Calculated properties

Formula & Symmetry & Case & Functional & Remark & Result & expt. \\
\hline
Au2PbSb2 (gold lead antimonide) & C2/m & - & PBEsol & - & lattice constant a 7.194 Å; lattice constant b 4.162 Å; lattice constant c 8.520 Å; density 11.45 g/cm³; mean distance to the nearest neighbour 2.814 Å; mean distance from Pb to its 6 nearest neighbours 2.939 Å & - \\
Mn4GaAl & Cmmm & -3.6% biaxial strain in the (001) plane & LDA & - & density of states within about 0.2 eV of the Fermi level 0.966 states/eV per atom & - \\
ScFeO3 & Amm2 & - & mBEEF & not the ground state & magnetic moment 1.00 μB per atom & - \\
CuAl3Ga2O8 (copper aluminum gallium oxide) & Imm2 & - & PBEsol & - & volume 9.7 Å³ per atom & - \\
Ag2Cl6GePb & R3 & - & HISS & - & elastic Debye temperature 106.2 K & - \\
solid hydrogen peroxide (HO) & - & +2.4% (110) biaxial strain, out-of-plane dimension fixed & rVV10 & without LO-TO splitting & highest zone-center phonon 3213 cm⁻¹ & - \\
SrAuO2 (strontium gold oxide) & P4/mmm & - & PET-OMAD-S (machine-learned potential) & - & elastic constant C44 27.10 GPa; Poisson's ratio (Hill average) 0.308; longitudinal speed of sound in a polycrystal 4.269 km/s; transverse speed of sound in a polycrystal 2.247 km/s; elastic Debye temperature 304.9 K & - \\
CaTiO3 (calcium titanium oxide) & Imma & - & WC & - & calculated band gap 2.24 eV & CaTiO3 (perovskite, Pnma): band gap = 3.49 eV (commercial sample) \\